Computed values

am-HfO<sub>2</sub> with a surface OH concentration of 6.7 per nm², surface Hf atom (bonded to 6 O, and to Br of the adsorbate; 3.1 Å below the adsorbate-free surface's top heavy atom) beside intact adsorbed SiBr4, coverage 0.84 per nm² / HSE06 ΔSCF on r2SCAN+rVV10 geometries (remark: its lab check passed, but had no case like this; one small patch, and a learned potential made the glass; its calibration, in a metal, may not carry over; at best metastable, as a reacted form is lower; less sure for a transition metal in a compound) / Hf 4f7/2 binding energy (referenced to the vacuum level of the adsorbate-free surface, calibrated to one measured line): 21.03 eV